Within DFT-HSE06, orthorhombic strontium manganese platinum phosphide Sr2MnPt7P3 [No. 22] is found to have a largest spin moment on one atom of 4.506 μB.